Formula & Space group & System & Theory & Remark & Result \\
\hline
α-Al$_{2}$O$_{3}$ & - & interstitial Au, charge 0, spin 1/2, about C1 symmetry, nucleus: Au with 3 O at 2.13 to 2.23 Å and 4 Al at 2.28 to 2.41 Å, part of the defect and with the most spin & PBEsol on HSE06 geometries & this charge is never the stable one & site spin magnetisation (Voronoi-cell integration) 0.227 electrons \\
tetragonal rutile SnO$_{2}$ & - & substitutional Y on the Sn site, charge +1, spin 1, about C2v symmetry, nucleus: Sn with 6 O at 1.99 to 2.16 Å, 2.16 Å from the atom with the most spin, mean of 2 alike & HSE06 & - & site spin magnetisation (Voronoi-cell integration) -0.007 electrons; spin-up minus spin-down s occupation in the atom's PAW sphere -0.003 electrons; p-projected spin magnetization within the atom's PAW sphere -0.007 electrons; d-projected spin magnetization within the atom's PAW sphere -0.003 electrons; f-orbital spin population in the atom's PAW sphere 0.001 electrons \\
cubic Y$_{2}$O$_{3}$ & Ia$\bar{3}$ & substitutional Zr on the Y site paired with substitutional Si on the Y site, charge +1, spin 1/2, on the Y site with 6 O at a mean 2.28 Å and the Y site with 6 O at a mean 2.28 Å, about C1 symmetry, nucleus: Si with 4 O at 1.66 to 1.69 Å, part of the defect, 3.84 Å from the atom with the most spin & HSE06 & this charge is never the stable one & site spin magnetisation (Voronoi-cell integration) 0.005 electrons; spin-up minus spin-down s occupation in the atom's PAW sphere 0.002 electrons; p-projected spin magnetization within the atom's PAW sphere 0.002 electrons \\
zinc-blende SiGe & F-43m & Sn on Ge's site next to a vacancy of Si, an ordered alloy, charge 0, spin 1, about C3v symmetry, nucleus: Si with 4 Ge at 2.40 Å, 5.99 Å from the atom with the most spin, mean of 6 alike & PBEsol on HSE06 geometries & the ground state is unsure; probably depends on the cell's size & site spin magnetisation (Voronoi-cell integration) 0.013 electrons \\
zinc-blende SiC & - & interstitial H paired with substitutional B on the C site, 3C polytype, charge +1, spin 1/2, about C2v symmetry, nucleus: C with 4 Si at 1.87 to 1.89 Å, 3.12 Å from the atom with the most spin, mean of 4 alike & r²SCAN on HSE06 geometries & probably depends on the cell's size & site spin magnetisation (Voronoi-cell integration) 0.023 electrons \\
ordered Hf$_{0.5}$Zr$_{0.5}$O$_{2}$ & Pc & substitutional W on the Hf site paired with substitutional Ga on the Hf site, polar orthorhombic phase, Hf and Zr in alternate (001) planes, charge -1, spin 1, about C1 symmetry, nucleus: Hf with 7 O at 2.04 to 2.26 Å, 3.53 Å from the atom with the most spin & HSE06 & - & site spin magnetisation (Voronoi-cell integration) 0.003 electrons; d-projected spin magnetization within the atom's PAW sphere 0.002 electrons \\
Si-I & - & interstitial Co paired with Zn on a lattice site, charge 0, spin 1/2, about Cs symmetry, nucleus: Si with 3 Si at 2.33 to 2.37 Å, 1 Zn at 2.44 Å and 1 Co at 2.64 Å, 2.64 Å from the atom with the most spin, mean of 2 alike & DD-PBE0 on HSE06 geometries & the ground state is unsure; may be spin-contaminated & site spin magnetisation (Voronoi-cell integration) 0.000 electrons \\
anatase TiO$_{2}$ & I4$_{1}$/amd & substitutional Y on the Ti site paired with substitutional F on the O site, charge +1, spin 1/2, about C2v symmetry, nucleus: Y with 5 O at 2.14 to 2.33 Å and 1 F at 2.22 Å, part of the defect, 2.33 Å from the atom with the most spin & HSE06 & a lower, rearranged state exists & site spin magnetisation (Voronoi-cell integration) -0.002 electrons; spin-up minus spin-down s occupation in the atom's PAW sphere -0.001 electrons; p-projected spin magnetization within the atom's PAW sphere -0.002 electrons; d-projected spin magnetization within the atom's PAW sphere -0.004 electrons \\
baddeleyite-type HfO$_{2}$ & - & interstitial Li paired with substitutional Al on the Hf site, charge +1, spin 1/2, about C1 symmetry, nucleus: Hf with 7 O at 2.05 to 2.23 Å, 2.2 Å from the atom with the most spin & PBEsol on HSE06 geometries & - & site spin magnetisation (Voronoi-cell integration) -0.010 electrons \\
zinc-blende GaP & - & substitutional Ti on the Ga site, charge 0, spin 1/2, about D2 symmetry, nucleus: Ga with 4 P at 2.35 to 2.36 Å, 3.89 Å from the atom with the most spin, mean of 4 alike & HSE06 & - & site spin magnetisation (Voronoi-cell integration) 0.009 electrons; spin-up minus spin-down s occupation in the atom's PAW sphere 0.004 electrons; p-projected spin magnetization within the atom's PAW sphere 0.006 electrons \\
wurtzite GaN & P63mc & Mg on Ga's site next to P on N's site, charge 0, spin 1/2, about C3v symmetry, nucleus: Ga with 3 N at 1.92 to 1.95 Å and 1 P at 2.23 Å, 2.23 Å from the atom with the most spin, mean of 3 alike & HSE06 & - & site spin magnetisation (Voronoi-cell integration) 0.010 electrons; spin-up minus spin-down s occupation in the atom's PAW sphere -0.002 electrons; d-projected spin magnetization within the atom's PAW sphere 0.006 electrons \\
hexagonal La2O3 & P-3m1 & Al on La's site next to F on O's site, charge 0, spin 1/2, on the O site with 6 La at a mean 2.73 Å, about C1 symmetry, nucleus: La with 7 O at 2.41 to 2.97 Å, 3.76 Å from the atom with the most spin & PBEsol on HSE06 geometries & the cell is far too small for this state & site spin magnetisation (Voronoi-cell integration) 0.107 electrons \\
monoclinic ZrO2 & P21/c & Tc on Zr's site, charge +2, spin 1/2, about C1 symmetry, nucleus: Zr with 7 O at 2.04 to 2.27 Å, 3.44 Å from the atom with the most spin & r²SCAN on HSE06 geometries & - & site spin magnetisation (Voronoi-cell integration) 0.006 electrons \\
zircon (ZrSiO$_{4}$) & - & substitutional La on the Zr site paired with substitutional F on the O site, charge +1, spin 1/2, about C1 symmetry, nucleus: O with 1 Si at 1.66 Å and 2 Zr at 2.21 to 2.30 Å, 2.26 Å from the atom with the most spin & r²SCAN on HSE06 geometries & the defect's images may have set the spin's place & site spin magnetisation (Voronoi-cell integration) 0.335 electrons \\
wurtzite AlN & P63mc & Tc on Al's site, charge -1, spin 5/2, about C3v symmetry, nucleus: Tc with 4 N at 2.14 to 2.15 Å, part of the defect and with the most spin & r²SCAN on HSE06 geometries & - & site spin magnetisation (Voronoi-cell integration) 3.695 electrons \\
cubic diamond (C) & - & vacancy paired with Al on a lattice site, charge -1, spin 1, about D3d symmetry, nucleus: C with 4 C at 1.54 to 1.55 Å, 2.46 Å from the atom with the most spin, mean of 6 alike & r²SCAN on HSE06 geometries & - & site spin magnetisation (Voronoi-cell integration) 0.016 electrons \\
monoclinic Ga$_{2}$O$_{3}$ & - & substitutional Rh on the Ga site, charge +1, spin 1/2, on the Ga site with 6 O at a mean 2.00 Å, about Cs symmetry, nucleus: Rh with 6 O at 1.93 to 2.03 Å, part of the defect and with the most spin & DD-PBE0 on HSE06 geometries & - & site spin magnetisation (Voronoi-cell integration) 0.712 electrons \\
zinc-blende InP & F$\bar{4}$3m & In-on-P antisite, charge -1, spin 1/2, about Cs symmetry, nucleus: In with 4 In at 2.63 to 2.79 Å, part of the defect and with the most spin & PBEsol on HSE06 geometries & - & site spin magnetisation (Voronoi-cell integration) 0.240 electrons \\
zircon-type HfSiO$_{4}$ & - & vacancy on the O sublattice paired with substitutional Ti on the Hf site, charge +1, spin 1/2, about Cs symmetry, nucleus: O with 1 Si at 1.65 Å, 1 Hf at 2.19 Å and 1 Ti at 2.19 Å, 2.19 Å from the atom with the most spin & r²SCAN on HSE06 geometries & - & site spin magnetisation (Voronoi-cell integration) 0.022 electrons \\
cubic BN & - & substitutional Si on the B site paired with substitutional C on the B site, charge +1, spin 1/2, about Cs symmetry, nucleus: Si with 4 N at 1.63 to 1.69 Å, part of the defect, 2.84 Å from the atom with the most spin & PBEsol on HSE06 geometries & this charge is never the stable one & site spin magnetisation (Voronoi-cell integration) 0.009 electrons \\
beta-Si$_{3}$N$_{4}$ & P6$_{3}$/m & substitutional Tc on the Si site, charge 0, spin 1/2, about Cs symmetry, nucleus: Si with 4 N at 1.71 to 1.75 Å, 3.01 Å from the atom with the most spin, mean of 2 alike & HSE06 & - & site spin magnetisation (Voronoi-cell integration) 0.004 electrons; d-projected spin magnetization within the atom's PAW sphere 0.002 electrons \\
orthorhombic Si$_{2}$N$_{2}$O & Cmc2$_{1}$ & substitutional Ni on the Si site, charge -2, spin 1, about C1 symmetry, nucleus: N with 2 Si at 1.64 to 1.65 Å and 1 Ni at 1.93 Å, 1.93 Å from the atom with the most spin & r²SCAN on HSE06 geometries & - & site spin magnetisation (Voronoi-cell integration) 0.052 electrons \\
zinc-blende GaAs & F$\bar{4}$3m & substitutional Ir on the Ga site, charge 0, spin 1, about Cs symmetry, nucleus: Ga with 4 As at 2.45 to 2.49 Å, 3.99 Å from the atom with the most spin, mean of 2 alike & HSE06 & the ground state is unsure & site spin magnetisation (Voronoi-cell integration) 0.016 electrons; spin-up minus spin-down s occupation in the atom's PAW sphere 0.005 electrons; p-projected spin magnetization within the atom's PAW sphere 0.009 electrons; d-projected spin magnetization within the atom's PAW sphere 0.001 electrons \\